2H-SrNiO3; HSE06 hybrid DFT; calculated band gap Eg 3.14 eV
(01-12)-oriented PdAu surface (space group No. 166); r2SCAN+rVV10; surface formation energy 1.55 J/m2